DFT results

1. cadmium diphosphide (Pna21), -1.5% [010] uniaxial strain: r²SCAN+D3(BJ) static relative permittivity 10
2. ordered Ba0.5Ca0.5BiO2I (Amm2): DFT (PBEsol) static relative permittivity 15
3. Al2GaScO6 (R3m): r²SCAN+D3(BJ) static relative permittivity 16
4. HgBeS2 (P-4m2): DFT (PBEsol) (remark: doubtful) static relative permittivity 16